First-principles data

| Crystal | Symmetry | System | Theory | Remark | Result |
|---|---|---|---|---|---|
| Ag3Ga2Li3 | #187 | neutral gallium vacancy defect (site 1 of 2), calculated in a cell of 24 atoms | optB86b-vdW | - | density of states within about 0.4 eV of the Fermi energy 0.330 states/eV per atom |
| SSeW | #12 | 2D slab, 1 monolayer | PBE+D3(BJ) | - | cleaving energy 0.56 J/m2 |
| IrInBi | F-43m | (110) surface, 6.8 Å film | PW91 | doubtful: it includes the strain energy of another functional's geometry | surface formation energy 0.71 J/m2 |
| normal spinel O4SnZn2 | - | neutral zinc vacancy defect, calculated in a cell of 28 atoms | PBE+D3 | - | total spin moment per cell 2 μ_B; maximum local spin moment 0.195 μ_B |